DFT results

Compound; Space group; Case; Theory; Remark; Result
B4N3P; Cm; -; PBEsol+D3; doubtful: it includes the strain energy of another functional's geometry; formation energy -0.74 eV/atom
LaPtZn; P-6m2; -; HSE06; -; volume 22.6 Å³/atom
LiZrRuAs; F-43m; same cell size and shape as LiZrRuSb; LDA (VWN); -; density of states within about 0.2 eV of the Fermi level 0.115 states/eV per atom
Mg2Zn5STe6; R3m; -; r2SCAN; -; hole mass (harmonic mean over directions) 0.297 m_e